DFT results

| formula | symmetry | case | theory | remark | result |
|---|---|---|---|---|---|
| Pt$_{9}$AlSn$_{2}$ | P4/mmm | neutral aluminum-on-tin antisite defect, 24-atom supercell | DFT-PBEsol | - | D(E) averaged from about 0.4 eV below to about 0.4 eV above E$_{F}$ 0.468 states/eV per atom |
| InAl$_{3}$PSb$_{3}$ | Pmm2 | neutral antimony vacancy (site 3 of 3), 32-atom cell, chemical potentials of the pure elements | DFT-r2SCAN | - | formation enthalpy 3.81 eV |
| Ni$_{3}$Cu$_{4}$ | I4/mmm | neutral nickel-on-copper antisite defect (site 1 of 2), 35-atom supercell | r2SCAN+rVV10 | doubtful | total magnetization of the cell 7.361 μ_B |
| SbAs | Imm2 | - | r2SCAN+D3(BJ) | - | ΔE$_{mix}$ vs. Imma Sb and Imma As -15.88 meV/atom |